DFT results

t-phase HfO2 (P42/nmc) doped with 12.5% Gd (cation-site basis) and 6.25% F (anion-site basis), relaxed lattice parameters and positions (zero stress), one Hf28Gd4O60F4 SQS, no configurational averaging by r2SCAN+rVV10 (remark: the tetragonal cell is distorted, and is tetragonal only on average) -> volume/cation 34.10 Å3